fcc Al (100)/cubic Ca (100) interface; r2SCAN+rVV10; interface separation energy: 1.70 J m-2; smallest cross-interface atomic separation: 3.26 angstrom; interfacial contact potential: 1.41 eV
bcc Cr (100)/orthorhombic ScSi (001) interface, fit 3; r2SCAN+rVV10; interface separation energy: 2.71 J m-2; smallest cross-interface atomic separation: 2.46 angstrom; interfacial contact potential: 0.0993 eV
fcc Rh (111)/monoclinic Nb₂Se₃ (10-1) interface; r2SCAN+rVV10; interface separation energy: 1.82 J m-2; smallest cross-interface atomic separation: 2.38 angstrom; interfacial contact potential: 0.390 eV
Pm-3m FeCo(110) on Im-3m Fe(110); r2SCAN+rVV10; interface separation energy: 5.96 J m-2; smallest cross-interface atomic separation: 2.45 angstrom; interfacial contact potential: -0.0314 eV
cubic GaAs (111)B/trigonal SrZn₂P₂ (0001) interface; r2SCAN+rVV10; interface separation energy: 1.11 J m-2; smallest cross-interface atomic separation: 2.23 angstrom; interface dipole potential: -0.241 eV
tetragonal Ba₂SnO₄ (001)/6H SiC (10-10) interface; r2SCAN+rVV10; interface separation energy: 1.10 J m-2; smallest cross-interface atomic separation: 1.64 angstrom; interface dipole potential: -3.45 eV
orthorhombic BaMgF₄ (010)/cubic InP (110) interface; r2SCAN+rVV10; interface separation energy: 0.688 J m-2; smallest cross-interface atomic separation: 2.33 angstrom; interface dipole potential: -1.06 eV
cubic NiAl (110)/monoclinic ZrSe₃ (001) interface; r2SCAN+rVV10 (remark: this method failed a lab check: work of separation); interface separation energy: 0.702 J m-2